DFT results

NbSnC2 [P-3m1] by GGA-PBEsol → V/N 14.3 Å^3/atom
CdHgSSe [Pmm2] by LDA → V/N 26.1 Å^3/atom
silver antimony diselenide [P3m1] by LDA → calculated lowest direct bandgap 0.442 eV
Pb2SnTiO6 [Fm-3m], at 3 GPa by PBEsol+SOC → bulk modulus B0 190 GPa
Lu2TaNbO8 [C2] by MACE-MPA-0 (machine-learned potential) → bulk modulus B0 159 GPa
stannic oxide [C2/c] by HSE06@PBE → calculated lowest direct bandgap 2.469 eV [measured: SnO2 (P42/mnm): band gap 3.5 eV (n-type electrode)]
B1 lanthanum monotelluride by GGA-PBEsol → lattice constant a 6.389 Å, theoretical density 6.788 g/cm^3, nearest-neighbor distance averaged over all atoms 3.194 Å [measured: a = 6.41 Å (rock-salt), density 6.68 g/cm³ (cubic, theoretical density)]
TbMn2S4 [Cccm] by GGA-PBE → E_f -1.32 eV/atom
Sn5Ge11 [P3m1] by GGA-PBEsol → E_f 0.06 eV/atom
Hg2ZnTe3 [I-4m2] by Stillinger-Weber (force field) → lowest q = 0 optical phonon frequency ν_opt (minus sign if imaginary) 44.28 1/cm
MoTi3Si2Ge2 [Pmm2] by GGA-PBE → V/N 15.7 Å^3/atom
CdMnSSe [R3m] by HSE (remark: not the ground state) → maximum local spin moment 4.434 μ_B
Zr3Cl4F2, two-dimensional crystal, -1.5% uniaxial strain in its plane, at right angles to a shortest lattice vector by PW91 → CBM depth below vacuum 2.97 eV
cubic rhenium(VI) oxide, +1% uniaxial strain along [001] by GGA-PBE (remark: doubtful) → DOS within ~0.2 eV of EF 0.227 states/eV per atom
InAlP2 [P-4m2], +0.8% uniaxial strain along [001] by GLLB-SC → calculated Eg 2.60 eV [measured: Al0.5In0.5P (alloy, F-43m): smallest direct gap 2.61 eV (film, 6e+17 carriers per cm³, p-type cladding layer in laser structure, photoreflectance)]
BaGa2As2 [P21/c], at 1.5 GPa by HSE03 → calculated lowest direct bandgap 1.738 eV